Simulation summary

## orthorhombic ZnGeN2 (space group Pna21), (010) surface, 16.0 Å film
HSE06 results
electron affinity χ: 3.9 eV

## Ba2MgB2S6 (space group C2/m), (100) surface, 5.0 Å film
HISS+SOC results
electron affinity χ: 1.6 eV

## (112̄0) InScO₃ surface (space group R3m), 3.4 Å thin film
PBEsol results
electron affinity χ: 3.6 eV

## (010) FeGeOS surface (space group P2₁2₁2₁), 7.2 Å thin film
HSE06 results
remark: doubtful
electron affinity χ: 4.4 eV

## (112̄0) In₄AlN₃P₂ surface (space group R3m), 7.3 Å thin film
BEEF-vdW results
electron affinity χ: 4.7 eV

## ordered PtS₀.₅SeTe₀.₅ (space group P2₁), sheet, 4-layer
HSE12+SOC results
remark: doubtful
electron affinity χ: 5.2 eV

## (010) PbSnSSe surface (space group Cm), 12.6 Å thin film
PBEsol results
electron affinity χ: 3.5 eV

## YHBrI, neutral H vacancy in a sheet, 36-atom cell
HSE06 results
remark: doubtful
electron affinity χ: 3.0 eV

## (112̄0) ilmenite NiTiO₃ surface, 7.5 Å thin film
LDA+U results
remark: not the ground state
electron affinity χ: 4.7 eV

## (110) Pb₇S₅Se₂ surface (space group P1̄), 8.2 Å thin film
r²SCAN results
electron affinity χ: 3.5 eV

## Ag2Cu3F8 (space group C2/m), (110) surface, 15.3 Å film
HSE12s results
remark: doubtful: the cells may differ in a second way, such as a distortion that only some of them made, so their differences needn't come from the stated change
electron affinity χ: 4.1 eV

## (112̄0) HgGa₄As₄S surface (space group R3m), 4.0 Å thin film
r²SCAN results
remark: doubtful: the cells may differ in a second way, such as a distortion that only some of them made, so their differences needn't come from the stated change
electron affinity χ: 3.8 eV

## GaAlPAs (space group P3m1), (11-20) surface, 7.8 Å film
PBEsol results
electron affinity χ: 4.0 eV

## Ta2VO6 (space group C2/m), (010) surface, 7.4 Å film
r²SCAN results
electron affinity χ: 2.5 eV

## InGaSe₃ (space group Cmc2₁), sheet, 1L nanosheet
N12 results
electron affinity χ: 4.5 eV

## CsTaSBr4 (space group C2), (100) surface, 16.9 Å film
HSE06 results
electron affinity χ: 4.3 eV

## (010) BaCoTaO₅ surface (space group C2/c), 9.5 Å thin film
r²SCAN results
electron affinity χ: 4.4 eV

## (010) σ-Ni₂P₂O₇ surface, 14.7 Å thin film
HSE06 results
remark: not the ground state
electron affinity χ: 3.8 eV

## InAlS₃ (space group Cmc2₁), sheet, 2-layer
r2SCAN+D3(BJ) results
electron affinity χ: 4.5 eV

## (100) ordered In₀.₇₅Ga₀.₂₅P surface (space group I4̄2m), 8.7 Å thin film
HSE06 results
electron affinity χ: 4.0 eV

## (101̄0) AgF surface (space group P6₃/mmc), 7.9 Å thin film
r2SCAN+SOC results
electron affinity χ: 5.2 eV

## CdTiTeO6 (space group P312), (11-20) surface, 5.2 Å film
HSE06 results
electron affinity χ: 5.0 eV

## GaAlS₃ (space group Cmc2₁), sheet, 1L nanosheet
r²SCAN results
electron affinity χ: 3.6 eV

## arsenopyrite-type RhP2 (space group P21/c), (100) surface, 15.8 Å film
HSE06 results
electron affinity χ: 5.2 eV

## (100) CaMnF₆ surface (space group C2/m), 7.8 Å thin film
optPBE-vdW results
electron affinity χ: 6.2 eV

## Cd3ZnS3Se (space group Cm), (010) surface, 6.1 Å film
HSE06 results
electron affinity χ: 3.6 eV

## Cd2ZnS2Te (space group Imm2), (010) surface, 4.2 Å film
SG4 results
electron affinity χ: 3.4 eV

## ZnWO₄, (001) film, approximately 8 Å in thickness, {101}-oriented in the parent tetragonal frame, sulfur in place of the outermost oxygen
HSE12 results
electron affinity χ: 5.3 eV

## Ga2Te5 (space group Cmc21), sheet, 2 layers
MVS results
remark: doubtful
electron affinity χ: 4.0 eV

## (010) B₄PAs₂Sb surface (space group Cm), 3.4 Å thin film
r²SCAN results
electron affinity χ: 4.1 eV

## (100) Pb₄SnS₅ surface (space group I4/m), 18.6 Å thin film
r2SCAN+rVV10 results
remark: doubtful: the cells may differ in a second way, such as a distortion that only some of them made, so their differences needn't come from the stated change
electron affinity χ: 3.6 eV

## CdI2 (space group P-3m1), sheet, 2 layers
r2SCAN+D3(BJ) results
electron affinity χ: 3.8 eV